Calculated properties

Na2As2SeS3 (space group P1) | GLLB-SC | theoretical minimum direct gap minus fundamental gap from GLLB-SC: 0.00 eV